DFT results

Q: What does r2SCAN meta-GGA give for Ca₂CuPS (space group P6₃/mmc) (temperature: 300)?
A: The κ-weighted median phonon MFP (r2SCAN, BTE, 300 K) is 25.3 nm.

Q: What does r2SCAN meta-GGA give for RbZnAlP₂ (space group P3m1) (temperature: 300)?
A: The κ-weighted median phonon MFP (r2SCAN, BTE, 300 K) is 17.7 nm.

Task: estimate the r2SCAN+rVV10 result for SrCaAs2 (space group P-62m).
Answer: κ-weighted median phonon MFP (r2SCAN, BTE, 300 K) 40.8 nm, Tr(κ_L)/3 of the isotopically pure material at room temperature (BTE, r2SCAN functional) 4.20 W/m·K, 4ph scattering rate Γ_4ph normalised by the total rate for heat-carrying modes at room temperature (BTE with r2SCAN force constants) 5 %, phonon thermal conductivity κ_ph in the direction where it is highest, from the Boltzmann equation with r2SCAN at room temperature 4.20 W/m·K and fraction of lattice thermal conductivity κ_L retained in 50 nm grains at room temperature in r2SCAN with van der Waals interactions 51 %

Q: What does r2SCAN+rVV10 give for 1T-ZrS₂?
A: The κ-weighted median phonon MFP (r2SCAN, BTE, 300 K) is 78.7 nm, the Tr(κ_L)/3 of the isotopically pure material at room temperature (BTE, r2SCAN functional) is 12.44 W/m·K, the 4ph scattering rate Γ_4ph normalised by the total rate for heat-carrying modes at room temperature (BTE with r2SCAN force constants) is 7 % and the vdW-corrected r2SCAN phonon thermal conductivity κ_ph in the direction of best heat conduction at room temperature is 16.7 W/m·K.

Q: What does r2SCAN meta-GGA give for 2H delafossite CuAlO₂ (temperature: 300)?
A: The κ-weighted median phonon MFP (r2SCAN, BTE, 300 K) is 79.5 nm.

Task: estimate the r2SCAN+rVV10 result for BaCuScS₃ (space group Cmcm) (temperature: 300).
Answer: κ-weighted median phonon MFP (r2SCAN, BTE, 300 K) 20.9 nm

Task: estimate the r2SCAN+rVV10 result for La3CuSiSe7 (space group P63).
Answer: κ-weighted median phonon MFP (r2SCAN, BTE, 300 K) 36.9 nm, Tr(κ_L)/3 of the isotopically pure material at room temperature (BTE, r2SCAN functional) 1.91 W/m·K, 4ph scattering rate Γ_4ph normalised by the total rate for heat-carrying modes at room temperature (BTE with r2SCAN force constants) 4 % and phonon thermal conductivity κ_ph in the direction where it is highest, from the Boltzmann equation with r2SCAN at room temperature 2.19 W/m·K

Q: What does r2SCAN meta-GGA give for NaZnGaN₂ (space group P3m1) (temperature: 300)?
A: The κ-weighted median phonon MFP (r2SCAN, BTE, 300 K) is 12.6 nm.